First-principles data

gas-phase reaction Mn(triaz)2 → Mn(triaz) + triaz, triaz: 1,3-diisopropyltriazenido by a collision-limit estimate on PBE0-D3(BJ) (remark: not checked against measurements) -> log10(k∞,max/s⁻¹) at 200 °C -19.9, log10(k∞,max/s⁻¹) at 300 °C -12.8, log10(k∞,max/s⁻¹) at 400 °C -7.8
dissociation of adsorbed SiBr2Cl into SiBr2* and Cl* on Si-terminated C54 TiSi2(111) by rev-vdW-DF2 (remark: this method missed its lab check) -> activation barrier relative to the adsorbed reactant 0.21 eV
NO adsorbed on N/Ti-terminated TiN(100), in-plane cell area 1.07 nm² by RPBE//rev-vdW-DF2 (remark: not checked against measurements) -> coverage-averaged adsorption energy at 16.8/nm², per adsorbate, negative when stable -0.51 eV
In-Zn-O in the amorphous phase (In:Zn at. ratio 5:1), O atom (neighbours In at 2.04 Å (which has 5 O), In at 2.07 Å (3 O), In at 2.13 Å (5 O); 2.86 Å from the defect) at an O vacancy (charge +1; the missing O was bonded to 1 In and 2 Zn; nearest metals In at 1.7 Å, Zn at 2.1 Å, Zn at 2.7 Å, In at 3.6 Å and In at 3.6 Å) by LAK on r2SCAN geometries (remark: a learned potential made the glass; this form is never the stable one in HSE06) -> atomic s spin population ρs in the PAW sphere 0.005 electrons, α minus β p-electron population in the atom's PAW sphere 0.055 electrons
InGaZnO4 (amorphous), O atom (bonded to 3 In and 1 Zn; 2.77 Å from the defect) at an O vacancy holding two H (charge +2; as one H on metal and a hydroxyl; the missing O was bonded to 3 In and 1 Zn; nearest metals In at 1.8 Å, Zn at 2.0 Å, In at 2.4 Å, In at 2.6 Å and Ga at 3.5 Å) by HSE06 on r2SCAN geometries (remark: such values missed their lab check; a learned potential made the glass; includes a lasting rearrangement of the glass) -> ¹⁷O quadrupole coupling constant (C_Q) 2.99 MHz
zinc-blende GaP, point defect H_i, charge state -1 by DFT-r2SCAN -> Bader charge of one Ga atom 1.7 Å from the defect center 0.88 e, ⟨q_Bader⟩ over 3 Ga atoms at 2.4 Å from the defect centre 0.83 e, ⟨q_Bader⟩ over 6 P atoms at 2.8 Å from the defect centre -0.79 e, Bader charge of one P atom 4.4 Å from the defect center -0.79 e, ⟨q_Bader⟩ over 4 Ga atoms at 4.5 Å from the defect centre 0.80 e
dissociation of adsorbed Si2 into 2 adsorbed Si atoms on Ru(0001) by harmonic transition-state theory on RPBE//rev-vdW-DF2 (remark: an adsorbate's atoms are at most weakly bonded to each other) -> decadic logarithm of the forward rate coefficient in s⁻¹ at 200 °C 9.4, decadic logarithm of the forward rate coefficient in s⁻¹ at 300 °C 9.9, decadic logarithm of the forward rate coefficient in s⁻¹ at 400 °C 10.3
wurtzite AlN (space group P63mc), point defect Sb_Al, BTE-RTA at 300 K, neutral defect density of 1e20 cm^-3 by PBEsol (partly with r2SCAN force constants) + T-matrix and Boltzmann transport (remark: the same calculation in r2SCAN missed its lab check) -> upper cutoff frequency for 50% of the cumulative phonon thermal conductivity 6.6 THz, MFP at the 50% point of the phonon thermal conductivity accumulation function 42 nm
α-Al2O3 (space group R-3c), Cl on O's site next to interstitial H, charge +1, spin 1/2, about C1 symmetry, nucleus: O with 4 Al at 1.87 to 1.99 Å and 1 H at 2.00 Å, 2.0 Å from the atom with the most spin by PBEsol on HSE06 geometries (remark: this charge is never the stable one) -> ¹⁷O isotropic hyperfine coupling constant -36.3 MHz, A_dip(¹⁷O) (A∥ = A_iso + 2A_dip) -10.7 MHz, ¹⁷O quadrupole coupling constant 2.01 MHz, spin density integrated over the atom's Voronoi cell 0.062 electrons
amorphous TiO2 film surface with an areal OH density of 4.1/nm², reaction O-[C5H13O2Si]* + MoO2Cl2 → O-MoOCl2(O[C5H13O2Si])* at a full inhibitor layer of trimethoxy(propyl)silane (bound by Si(nPr)(OMe)3 + H* → SiC5H13O2* + CH4O; 2.0 per nm²), less one molecule per cell,, A = 1.46 nm² per cell by HSE06-D3(BJ)//r2SCAN+rVV10 (remark: not checked against measurements; one patch of a glass that a learned potential made; other bonds change too) -> ΔEr for forming the adsorbed products from the non-interacting reactants -0.85 eV
F2 on β-Si3N4(0001) with surface coverages of 6.0 OH/nm² and 6.0 NH/nm², coverage 0.67 per nm², reacted: split into HF (with H from the surface, unbound) and F (on N), 1 F-F bond opened by RPBE-D3//r2SCAN+rVV10 (remark: not checked against measurements; the surface is metastable, as it has a lower form; other products may be lower) -> reactive adsorption energy E_ads vs. gas-phase adsorbate (more negative = stronger binding) -2.12 eV
five-coordinate site of α-AlF3(01-12), reaction Al(HCOO)* + F* + HCOOH(g) → Al(HCOO)2* + HF(g) at a top Al atom (originally bonded to 5 F), surface area of 1.92 nm² per cell by ωB97M-V//r2SCAN+rVV10 (remark: not checked against measurements; a state may be metastable) -> reaction energy of the ligand's uptake 0.04 eV
amorphous In-Ga oxide (In:Ga = 3:1), nearest metal to an H on metal at an O vacancy holding one H (charge +1) by DFT-r2SCAN (remark: such values missed their lab check; a learned potential made the glass) -> site-averaged magnitude of the ⁷¹Ga NMR quadrupolar coupling C_Q (7 such Ga sites) 15.1 MHz, absolute ⁷¹Ga C_Q (lowest of 7 sites where that metal is Ga) 7.8 MHz, maximum absolute ⁷¹Ga quadrupolar coupling constant C_Q among 7 sites where that atom is Ga 21.8 MHz, SD (1σ) of absolute ⁷¹Ga C_Q values (7 Ga sites) 5.1 MHz
gas-phase ion-pair formation e⁻ + GaH(NMe2)2 → Ga(NMe2)2⁺ + H⁻ + e⁻ by PBE0-D3(BJ)//ωB97X-D3(BJ) (remark: not checked against measurements) -> thermochemical threshold at 0 K 8.99 eV
Al3Zr (space group Pm-3m) by PBEsol + defect scattering theory (remark: not checked against measurements; this defect holds the excess only above a site fraction of about 4e-05 at 400 °C) -> off-stoichiometry residual resistivity coefficient per at.% Zr excess, for Zr atoms occupying Al sites at low defect concentration 18.4 μΩ-cm
fluorosilicate glass (SiOF) with 7% F (modelled as Si36F8O68), reaction Si-F + NH3 → Si-NH2 + HF of one molecule with one Si-F bond, at one 1.58 Å bond picked for a low product, with the attacked Si bonded to 1 F and 3 O, and the leaving F to 1 Si by PBE0-D3(BJ) on r2SCAN+rVV10 geometries (remark: the same calculation in r2SCAN+rVV10 missed its lab check on reaction energies; the glass is a bond-switching model) -> energy change on reaction (starting from the free gas and the empty glass, by-product lost to the gas phase, negative if energetically favoured) 0.59 eV
beta-Ga2O3 (space group C2/m), point defect C_O, 3-fold Ga-coordinated O site, mean distance 1.87 Å, total magnetic moment 0 μB for q = +2 and 1 μB for q = +1, metastable configuration for q = +2 by DFT-HSE06 (remark: one charge is never the lowest (negative U); a lower electronic state was found; the host also self-traps holes; such energies were too low in their lab check) -> vertical absorption energy for exciting a valence band electron to the defect at charge +2 3.06 eV
pristine MgO (100) facet, intact adsorbed BCl3, coverage = 0.71/nm2 by r2SCAN on r2SCAN+rVV10 geometries (remark: a bond of the surface opens) -> ΔE_vac relative to the adsorbate-free surface 0.95 eV
c-Si, Au_Si–N_Si pair, charge 0, spin 1, about C3v symmetry, nucleus: Si with 4 Si at 2.34 to 2.36 Å, 3.82 Å from the atom with the most spin, mean of 3 alike by DD-PBE0 on HSE06 geometries (remark: the ground state is unsure) -> spin density integrated over the atom's Voronoi cell 0.008 electrons
non-crystalline In–Ga–Zn oxide with [In]:[Ga]:[Zn] = 3:1:2, Ga atom (with a share of the trapped electrons; neighbours O at 1.88, 1.94 and 2.00 Å; nearest metal Zn at 2.42 Å; 4.23 Å from the defect) at interstitial H (charge -1; as a hydroxyl; nearest metals Zn at 2.4 Å, Zn at 2.4 Å, Zn at 2.5 Å, In at 2.8 Å and In at 2.9 Å) by DFT-r2SCAN (remark: a learned potential made the glass; metals trap two of the electrons, and in HSE06 such forms are almost never as stable as charge +1) -> ns(defect) − ns(no defect) within the same atom's sphere 0.16
non-crystalline In–Ga–Zn oxide with [In]:[Ga]:[Zn] = 2:2:1, In atom (bonded to 5 O at 2.07 to 2.31 Å), quenched structure 5, no defects by r2SCAN with semicore states (remark: such values missed their lab check, which had only other elements; a learned potential made the glass) -> nuclear quadrupole interaction constant C_Q(¹¹⁵In) 97 MHz
C (space group Fd-3m), shear displacement of 1/2[1-10] across the (111) slip plane, shuffle set by HSE06 on r2SCAN geometries (remark: not checked against measurements) -> unstable stacking energy, atoms relaxed laterally as well as along the fault normal 9768 mJ/m²
amorphous SiO2 film surface with an areal OH density of 4.1/nm², bis(acetylacetonato)dicarbonylruthenium adsorbed on a full inhibitor layer of (dimethylamino)trimethylsilane (bound by SiMe3(NMe2) + H* → SiC3H9* + C2H7N; 2.8 per nm²), A = 1.45 nm² per cell by rev-vdW-DF2//r2SCAN+rVV10 (remark: not checked against measurements; one patch of a glass that a learned potential made; the slab has a lower form) -> adsorption energy for molecular (undissociated) adsorption, negative if favorable -0.74 eV
HF adsorbed on Ni/Si-terminated NiSi(111) by detailed balance with unit sticking on RPBE//rev-vdW-DF2 (remark: the same calculation in rev-vdW-DF2 missed its lab check on binding energies) -> log10 of the desorption rate constant in s⁻¹ at 200 °C 13.5, log10 of the desorption rate constant in s⁻¹ at 300 °C 13.5, log10 of the desorption rate constant in s⁻¹ at 400 °C 13.5